DFT results

PBE+D3 predicts that the CdO(100) surface [No. 136] (12.2 Å slab) has an electron affinity of 5.23 eV.
revPBE gives neutral antisite Ru on the Rh sublattice in Ru2RhNiAl4 [No. 166] (32 atoms per supercell, pure elements as reference) (remark: doubtful: it includes the strain energy of another functional's geometry) a defect formation enthalpy ΔHf of 0.77 eV.
GGA-PBE predicts that the (11-20) surface of Al2CO [R3m] (8.1 Å film) (remark: doubtful: it includes the strain energy of another functional's geometry) has an E_surf of 1.34 J m⁻².
GGA-PBE predicts that a (100)-oriented film of GaSn (approx. thickness 11 Å, Pb instead of the outermost Sn) has a N(E) within ~0.2 eV of EF of 0.558 states/eV per atom.